Computed values

Within r2SCAN + SOC, Ag2W2O7 (space group P-1) is found to have a undoped conductivity over relaxation time (900 K) of 0.00027 ×10¹⁸ per Ω m s.